Task: estimate the DD-PBE0 on HSE06 geometries result for Li on Ga's site next to a vacancy of O in β-Ga2O3 [C2/m] (charge +2, spin 1, on the Ga site with 4 O at a mean 1.84 Å and the O site with 3 Ga at a mean 1.91 Å, about Cs symmetry, nucleus: Ga with 6 O at 1.94 to 2.12 Å, 3.45 Å from the atom with the most spin, mean of 2 alike).
Answer: ⁶⁹Ga quadrupole coupling constant -20.2 MHz and N↑ − N↓ in the atom's Voronoi cell -0.001 electrons

Q: What does HSE06 hybrid DFT give for a Be-for-Ga substitution in wurtzite gallium nitride (charge 0, spin 1/2, about C3v symmetry, nucleus: Ga with 4 N at 1.95 Å, 2.98 Å from the atom with the most spin)?
A: The ⁶⁹Ga quadrupole coupling constant is 1.24 MHz, the EFG asymmetry (Vxx − Vyy)/Vzz is 0.00, the N↑ − N↓ in the atom's Voronoi cell is -0.003 electrons, the p-projected spin magnetization within the atom's PAW sphere is -0.002 electrons and the Nd↑ − Nd↓ in the atom's PAW sphere is -0.001 electrons.